DFT results

amorphous In-Ga-Zn-O (In:Ga:Zn = 1:3:2), O atom (bonded to 2 In, 1 Ga and 1 Zn; to 1 In, 1 Ga and 1 Zn without the defect; 3.89 Å from the defect) at interstitial H (charge -1; as H on metal; nearest metals Zn at 1.7 Å, In at 1.8 Å, Ga at 2.8 Å, In at 3.2 Å and Zn at 3.2 Å) | HSE06 on r2SCAN geometries (remark: such values missed their lab check; a learned potential made the glass; the structure isn't a minimum in HSE06; usually not the lowest form at this charge) | quadrupole coupling C_Q of ¹⁷O: 3.45 MHz
amorphous In-Zn-O with In:Zn = 1:3, H atom (neighbours Zn at 1.69 Å (which has 3 O), In at 1.87 Å (4 O); nearest O at 2.66 and 2.79 Å) at an O vacancy holding one H (charge +1; as H on metal; the missing O was bonded to 2 In and 2 Zn; nearest metals Zn at 1.8 Å, In at 2.2 Å, In at 2.4 Å, Zn at 2.6 Å and Zn at 3.0 Å) | LAK on r2SCAN geometries (remark: such values missed their lab check, which had only other elements; a learned potential made the glass) | quadrupole coupling C_Q of ²H: 0.070 MHz | field-gradient asymmetry η: 0.28
amorphous-phase InGaZnO4, Ga atom (with a share of the trapped electrons; neighbours O at 1.83, 1.89 and 1.91 Å; nearest metal In at 2.66 Å; 1.68 Å from the defect) at an O vacancy (charge 0; the missing O was bonded to 1 In, 1 Ga and 1 Zn; nearest metals In at 1.6 Å, Ga at 1.7 Å, Zn at 2.2 Å, Zn at 3.0 Å and Ga at 3.6 Å) | r2SCAN ΔSCF (remark: not checked against measurements; a learned potential made the glass) | core-level Ga 2p binding-energy shift (relative to its element's mean in the defect-free film): 0.04 eV
gas-phase dipolar dissociation e⁻ + P(NH2) → P⁺ + NH2⁻ + e⁻ | ωB97M-V//ωB97X-D3(BJ) (remark: not checked against measurements; a ground state's spin is unsure) | thermochemical threshold energy at 0 K: 12.80 eV